Crystal  Symmetry  Functional  Surface energy γ [J m⁻²]
TbCuW2O8(10-1)  P-1  DFT-r2SCAN  0.6
Ti3VO(310)  Pm-3m  DFT-r2SCAN  2.0